Crystal & Symmetry & expt. & Method & Result \\
\hline
Na4(O2)3 & Cc & - & DFT-r2SCAN & μ$_{0M}$ 0.20 T; spin polarization at the Fermi level -100 % \\
Ni1 O2 Zn1 & No. 166 & - & r²SCAN+U shifted to the HSE06 gap & n(E ⊥ c) at 589 nm 2.17; c-axis refractive index at 589 nm 2.19 \\
Hf2Au6Zn & C2/m & - & DFT-r2SCAN & interband imaginary permittivity ε″ at 3 eV 15; interband imaginary permittivity ε″ at 5 eV 9.4 \\
Cl12 Mn1 Y7 & No. 148 & - & r²SCAN+rVV10 & E$_f$ -2.1 eV per atom \\
MnGeF6 & Fm-3m & - & r²SCAN+U & E(VB) − E(VB−1) in the spin channel of the valence-band maximum 0.37 eV \\
Sr2ErReO6 & Fm-3m & - & DFT-r2SCAN & Fermi-level density of states 0.33 per eV per atom \\
Fr2 Ga2 O7 Sb2 & No. 164 & - & r²SCAN shifted to the HSE06 gap & direct absorption onset at α = 1 μm⁻¹ 4.77 eV; calculated absorption onset relative to the band gap 0.07 eV; direct absorption onset at α = 10 μm⁻¹ 4.85 eV; α at 589 nm (direct transitions only) 0.00 per μm; ideal solar conversion efficiency of a 0.5 micron thick PV cell without phonon-assisted absorption 0.0 % \\
stannite Cu$_2$CdGeTe$_4$ & - & density = 6.05 g/cm³ (tetragonal) & r²SCAN+rVV10 & G 22.6 GPa; tensile modulus 59.5 GPa; Poisson ratio (ν) 0.32; ρ 6.06 g/cc; bulk modulus of elasticity 54.4 GPa; universal anisotropic index 0.83 \\
Gd4 O9 Sr3 & No. 146 & - & DFT-HSE06 & calculated band gap 4.8 eV \\
Li2HfAl9 & P4/mmm & - & DFT-r2SCAN & plasma frequency 5.55 eV; root-mean-square Fermi velocity 8.10 ×10⁵ m/s; product of electrical resistivity ρ and carrier mean free path λ 13.9 ×10⁻¹⁶ Ω m²; minimum plasma energy ħω_p 4.61 eV; largest principal value of ω$_p$ 5.97 eV; resistivity × MFP along the best axis 12.1 ×10⁻¹⁶ Ω m² \\
Am1 Cs1 Mo2 O8 & No. 49 & - & DFT-r2SCAN & nearest-neighbour Mo–O distance 1.72 Å; nearest-neighbour Am–O distance 2.37 Å; nearest-neighbour Cs–O distance 3.12 Å \\
Cr2 Ge5 Ti4 & No. 72 & - & DFT-r2SCAN & net magnetization 0.0 μB/atom \\
Cd1 Fe1 O12 P3 Sn1 & No. 161 & - & r²SCAN+U & Sn 5p PDOS per atom integrated over occupied states 0.9; normalized first moment of the occupied Sn 5p projected density of states about the VBM -5.99 eV; P 3p PDOS per atom integrated over occupied states 1.0; normalized first moment of the occupied P 3p projected density of states about the VBM -5.14 eV; O 2p PDOS per atom integrated over occupied states 5.1; normalized first moment of the occupied O 2p projected density of states about the VBM -2.93 eV \\
Ra2ZnN2 & I4/mmm & - & DFT-r2SCAN & calculated minimum direct band gap with spin-orbit coupling 0.62 eV \\
Cd1 Cs1 La1 Te3 & No. 63 & - & r²SCAN+rVV10 shifted to the HSE06 gap & n$_∞$ 2.50; high-frequency relative permittivity 6.23; n(589 nm) 2.76; static electronic birefringence 0.131; 589 nm birefringence 0.189; direct absorption onset at α = 1 μm⁻¹ 2.59 eV \\
Ac1 Sb1 Te4 Tl2 & No. 10 & - & r²SCAN+rVV10 & nearest-neighbour Sb–Te distance 3.13 Å; nearest-neighbour Ac–Te distance 3.29 Å; nearest-neighbour Tl–Te distance 3.38 Å \\